Calculated properties

## Ir (Fm-3m), freestanding 3.11-nm-thick (111)-oriented thin film, 14 atomic layers thick, top surface covered by an ordered oxygen overlayer at 7.8 atoms nm⁻²
PBEsol + non-self-consistent spin-orbit coupling on rescaled r2SCAN geometries results
DOS at EF per conductor atom: 0.969 states/(eV atom)

## α-cristobalite SiO2(101) with 4.9 F atoms per nm², ligand transfer F* + HCl → Cl* + HF, which hands Cl to a top Si atom (originally bonded to 3 O and 1 F), surface unit cell of 1.63 nm²
transition-state theory on r2SCAN+rVV10 results
remark: this method missed its lab check on barriers
log10 of the rate per empty site in s⁻¹ for gas-phase reactant at 1 Torr crossing the barrier at 150 °C: -15.8
log10 of the rate per empty site in s⁻¹ for gas-phase reactant at 1 Torr crossing the barrier at 250 °C: -12.3
log10 of the rate per empty site in s⁻¹ for gas-phase reactant at 1 Torr crossing the barrier at 350 °C: -9.9
log10 of the rate coefficient in s⁻¹ for crossing the activation barrier from the adsorbed state, 150 °C: -9.5
log10 of the rate coefficient in s⁻¹ for crossing the activation barrier from the adsorbed state, 250 °C: -5.6
log10 of the rate coefficient in s⁻¹ for crossing the activation barrier from the adsorbed state, 350 °C: -3.0

## amorphous Ga-Zn-O with Ga:Zn = 2:1, Ga atom (bonded to 4 O; 3.80 Å from the defect) at an O vacancy holding one H (charge -1; as H on metal; the missing O was bonded to 2 Ga and 1 Zn; nearest metals Ga at 1.4 Å, Zn at 1.5 Å, Ga at 2.1 Å, Zn at 3.1 Å and Ga at 3.3 Å)
LAK on r2SCAN geometries results
remark: such values missed their lab check; a learned potential made the glass; metals trap two of the electrons, and in HSE06 such forms are almost never as stable as charge +1
NQCC C_Q for Ga-71: -8.4 MHz

## gas-phase reaction Al(EtCp)(CH3)2 → AlH(CH3)2 + cyclo[C(CHCH3)CHCHCHCH]
RPBE//PBE0-D3(BJ) results
remark: the same calculation in ωB97M-V missed its lab check on main-group barriers; a bond opens before this saddle, over an unknown barrier
activation enthalpy at 298 K (one step): 138.4 kJ mol⁻¹

## Si-N bond breaking by HF + H3O⁺ (aqueous, SiO_xN_y cluster model Si(OSiH3)2(OH)-NHSiH3), with 3 extra water molecules treated explicitly, 1 mol L⁻¹ preassembled etchant, via an associative pathway
r2SCAN-D4/SMD//B3LYP-D4 results
remark: this method missed its lab check; the change with temperature is unreliable; ωB97M-V's Si-N barriers are far below those from measured etch rates
log10 of the reaction rate per bond in 1/s from the Eyring equation at 80 °C with the preassociated etchant complex at 1 M: 6.9

## isolated system of one neutral germanium atom and one neutral iridium atom, lowest state found, referenced to the free atoms
scalar-relativistic r2SCAN results
remark: not checked against measurements; lacks spin-orbit coupling, which matters here
E_int at R = 1.6 Å: 6.223 eV
E_int at R = 1.8 Å: -1.493 eV
E_int at R = 2 Å: -4.254 eV

## amorphous InGaZnO4 (cooled at 3 K/ps), O atom (bonded to 1 Ga and 3 Zn; 3.10 Å from the defect) at an O vacancy holding one H (charge -1; as H on metal; the missing O was bonded to 2 Ga and 1 Zn; nearest metals Ga at 1.6 Å, Zn at 1.7 Å, Ga at 2.1 Å, Ga at 3.1 Å and Zn at 3.5 Å)
r2SCAN meta-GGA results
remark: not checked against measurements; a learned potential made the glass; it may ionize in a larger cell; metals trap two of the electrons, and in HSE06 such forms are almost never as stable as charge +1; without the cell's charged background, about 0.2 eV higher per unit of positive charge; with the core hole its sign may differ
initial-state ΔBE(O 1s) vs. the O mean in the defect-free film: -0.02 eV
defect-induced initial-state shift in the O 1s binding energy of the same atom: -0.33 eV

## an isolated pair of neutral F and Sr atoms, lowest electronic state found, relative to the separate atoms
scalar-relativistic PBE0 results
remark: not checked against measurements
E_int at R = 1.6 Å: -2.227 eV
E_int at R = 1.8 Å: -4.789 eV

## gas-phase reaction SiH3(OiPr) → SiH2(OiPr) + H
a collision-limit estimate on ωB97M(2)//PBE0-D3(BJ) results
remark: not checked against measurements
upper-limit estimate of log10(k∞ / s⁻¹) at T = 200 °C: -26.0
upper-limit estimate of log10(k∞ / s⁻¹) at T = 300 °C: -18.5
upper-limit estimate of log10(k∞ / s⁻¹) at T = 400 °C: -13.2

## amorphous In-Ga-O with In:Ga = 1:2, O atom (bonded to 2 In and 2 Ga; 3.04 Å from the defect) at interstitial H (charge +1; as a hydroxyl; nearest metals Ga at 2.3 Å, In at 2.5 Å, Ga at 2.7 Å, Ga at 2.8 Å and In at 3.1 Å)
HSE06 on r2SCAN geometries results
remark: such values missed their lab check; a learned potential made the glass; the sign means little, as η is near 1
C_Q(¹⁷O): 1.36 MHz

## polar Pca2₁ phase of Hf0.5Zr0.5O2 with 3.12 cat.% Mg and compensating vacancies on 1.56% of O sites, ε = +1% (biaxial), (111) film, Zr16Hf15MgO63 SQS supercell, uniform P reversal, oxygen moving across the cation planes via a Pbcm structure
DFT (PBEsol) results
remark: the same calculation in r2SCAN+rVV10 missed its lab check; real films switch at far lower fields
ideal coercive field from the steepest point of the switching energy profile, forward: 16.9 MV/cm
intrinsic Ec from the steepest slope of the path (backward): 16.2 MV/cm

## TiCl4 on Si0.5Ge0.5(100)-(2×1):H, one H on every dimer atom, adsorbed without dissociation, 0.82/nm²
r2SCAN+rVV10 results
remark: one random arrangement of the alloy
net charge of the adsorbed species by Bader partitioning: -0.06 e
vacuum level shift upon adsorption: 0.11 eV

## Si(110)/SiO2 interface, Si dangling bond (backed by three Si, a centre of the Pb family) near the interface, 0.9 Å into the Si from interface 1, total charge 0, reaction: Si• + NH3 → Si-NH2 + H
HSE06 + transition-state theory with a kT/h prefactor results
remark: one path at one site in one model; the released atom ends up bonded, not free; an end point may not be fully relaxed; more than one step, with one saddle converged; not checked against measurements
log10 k_−1 (k_−1 in s⁻¹, reverse step, ZPE-corrected) at 125 °C: 6.5
log10 k_−1 (k_−1 in s⁻¹, reverse step, ZPE-corrected) at 400 °C: 9.4

## Si-terminated hexagonal MoSi2(10-11) with adsorbed Mo(PF3)2
r2SCAN+rVV10//rev-vdW-DF2 results
remark: the same calculation in rev-vdW-DF2 missed its lab check
E_form using solid Mo and HF, PH3 and H2 gases as references: -5.13 eV

## the aqueous cleavage of the Si-O bond of Si(OH)3-OSi(OH)3 (a cluster model of SiO2) by OH⁻, no further explicit waters, etchant at 1 mol/L, associative path
LC-ωPBE-D3(BJ)/SMD//B3LYP-D4 results
remark: this method missed its lab check; the change with temperature is unreliable; with so few waters the separated reactants lie too high, so the etchant seems too reactive
log10 of the per-bond transition state theory rate in s⁻¹ at 80 °C in 1 M etchant: 7.3

## gas-phase reaction RuCp(SiH3)(CO)2 → RuCp(CO)2 + SiH3
ωB97M(2)//PBE0-D3(BJ) results
remark: not checked against measurements
BDE at 298 K: 322.9 kJ mol⁻¹